Cs$_4$HgCdSn$_2$ (space group Pmma) / r2SCAN+rVV10 / crystal density 5.02 g/cm^3 / formation energy with respect to competing phases 0 meV per atom / atomization energy per atom 1.85 eV/atom
Ga$_3$SiAsTeSe$_2$ (space group P3m1) / HSE / calculated band gap 1.12 eV
antimony arsenide (space group P6$_3$mc) / HSE / total magnetic moment per atom 0.00 μB/atom
Hf5IrBi2 (space group I4/mcm) / r²SCAN / average volume per atom 21.7 Å³ per atom
LiTaO$_2$ (space group P6$_3$/mmc), temperature: 300 / HSE / orientation-averaged phonon thermal conductivity at 300 K excluding phonon-isotope scattering (BTE with the HSE06 hybrid functional) 23.30 W/mK / 4ph share of the total scattering rate of heat-carrying phonons at 300 K (HSE06 phonon BTE) 11.7 % / phonon mean free path at 50% cumulative lattice thermal conductivity at 300 K (BTE, HSE06) 36.7 nm
BeCN$_2$ (space group Amm2) / r2SCAN+rVV10 / total magnetic moment per atom 0.00 μB/atom
Ba$_3$SbN (space group P6$_3$/mmc) / r²SCAN / enthalpy of formation -1.05 eV/atom
La$_2$Cu$_3$Ga$_5$ (space group P4mm) / phonons alone in r2SCAN, at 300 K / electronic mean free path ℓ at T = 300 K calculated with r²SCAN 6.8 nm
silver(I) dichromate (space group P$\bar{1}$) / HSE / calculated band gap 2.45 eV
BiAlSe2 (space group C2/c) / r2SCAN+rVV10 / average volume per atom 24.9 Å³ per atom
ScNbIr2Bi2 (space group P-4m2), temperature: 300, grain: 50 / Boltzmann equation in PET-MAD, on a structure that the potential relaxed and DFT didn't / average lattice thermal conductivity at 300 K from the Boltzmann transport equation with a machine-learned potential 6.42 W/mK / κ$_L$ along the highest-κ$_L$ direction (BTE, MLIP, 300 K) 6.50 W/mK / phonon thermal conductivity κ$_{ph}$ in the direction where it is lowest, from the Boltzmann equation with an ML potential at 300 K 6.27 W/mK / max-to-min anisotropy ratio of the phonon thermal conductivity at 300 K from BTE calculations with a machine-learned force field 1.04 / average isotopically pure lattice thermal conductivity at 300 K (BTE, machine-learning potential) 6.43 W/mK / average phonon linewidth as a percentage of frequency at 300 K from a BTE calculation with a machine learning potential (MLP) 0.76 %
Cu$_3$Sn$_2$Si$_3$P$_6$ (space group I$\bar{4}$3m) / r²SCAN / crystal density 4.60 g/cm^3 / formation energy with respect to competing phases 74 meV per atom / atomization energy per atom 3.89 eV/atom
K$_2$Ge$_2$O$_3$ (space group I2$_1$3) / r2SCAN+rVV10 / crystal density 3.59 g/cm^3 / formation energy with respect to competing phases 56 meV per atom / atomization energy per atom 4.28 eV/atom
K$_3$Cu$_3$SeS$_2$ (space group Cmcm) / r2SCAN+rVV10 with independent particles and HSE06's gap, where absorption reaches 1 per μm / absorption onset (α = 1 μm⁻¹) 1.64 eV
antimony oxysulfide (space group Pnma), carriers: electrons / HSE06 with spin-orbit coupling where it matters, at 300 K / electron density-of-states effective mass (HSE06) 0.68 m0
BeSiB$_2$N$_4$ (space group I$\bar{4}$) / r²SCAN / average volume per atom 7.0 Å³ per atom